Simulation summary

MoPt3 (space group R-3m, No. 166)
functional: r2SCAN meta-GGA
cell volume per atom: 15 Å³ per atom

CsNaLiTaS4 (space group I-4)
functional: HSE06 hybrid DFT
density: 3.489 g/cm3
average nearest-neighbour interatomic distance: 2.535 Å
a: 7.045 Å
c-axis length: 9.055 Å
mean bond length at the Na site for 4-fold coordination: 2.911 Å
mean bond length at the Li site for 4-fold coordination: 2.567 Å

MgZn2S3 (space group P3m1, No. 156), biaxial ε∥ = -0.5%, (0001) plane
functional: r2SCAN meta-GGA
E(ε) − E(0): 0.505 meV per atom
⟨σ∥⟩ (tension positive): -0.721 GPa

Zr2SiAsTe2 (space group P-4m2, No. 115), biaxial ε∥ = +1.5%, (001) plane
functional: rVV10
N(E) within ~0.2 eV of EF: 0.263 states/eV per atom
E(ε) − E(0): 4.913 meV per atom
⟨σ∥⟩ (tension positive): 2.171 GPa

Cd2ZnF6 (space group P-3m1, No. 164)
functional: PET-MAD-S 1.6 (machine-learned potential)
elastic modulus C44: 31.70 GPa
Voigt-Reuss-Hill Poisson ratio ν_VRH: 0.394
longitudinal sound velocity vl (polycrystalline): 4.848 km/s
polycrystalline shear wave velocity: 2.031 km/s
Debye temperature (elastic): 303.5 K

LaSeF (space group R-3m, No. 166)
functional: LAK
remark: doubtful: it includes the strain energy of another functional's geometry
formation energy per atom: -3.3 eV per atom

chalcopyrite CuGaS2, biaxial ε∥ = +1.5%, (001) plane
functional: DFT (PBEsol)
lowest optical-branch frequency at the BZ center (negative for an imaginary mode): 82.32 1/cm

ScAgTe2 (space group P-3m1, No. 164)
functional: DFT (PBEsol)
remark: without LO-TO splitting
highest Γ-point phonon frequency: 225 1/cm

MnCuZn6 (space group P4/mmm, No. 123)
functional: HSE06 hybrid DFT
remark: without LO-TO splitting
highest Γ-point phonon frequency: 207 1/cm

AuAlSe2 (space group R-3m, No. 166)
functional: DFT (PBEsol)
electron effective mass m*: 0.15 m_0

Zr3S2Se4 (space group P3m1)
functional: r²SCAN+D3(BJ)
formation energy per atom: -1.7 eV per atom

Ba2BiI (space group R-3m, No. 166)
functional: PET-OMAD-S (machine-learned potential)
formation energy per atom: -1.4 eV per atom

MgZn5O6 (space group P-3m1, No. 164)
functional: r²SCAN+D4
lowest optical-branch frequency at the BZ center (negative for an imaginary mode): 69.44 1/cm
orientationally averaged electronic relative permittivity εr,∞: 4.374
zero-frequency electronic refractive index (directional average): 2.091

BaMnWO6 (space group P312, No. 149), under uniaxial strain of +2% in the [11-20] direction
functional: HSE06 hybrid DFT
lowest optical-branch frequency at the BZ center (negative for an imaginary mode): 71.87 1/cm

La2PdCuGe2 (space group P-6m2, No. 187)
functional: PET-OMat-S (machine-learned potential)
remark: without LO-TO splitting
highest Γ-point phonon frequency: 211 1/cm

Hf2ZrCN2 (space group P3m1), +3% uniaxial strain along [11-20], other dimensions held
functional: r2SCAN meta-GGA
N(E) within ~0.2 eV of EF: 0.262 states/eV per atom
E(ε) − E(0): 15.73 meV per atom
uniaxial stress (+ tensile, − compressive): 13.47 GPa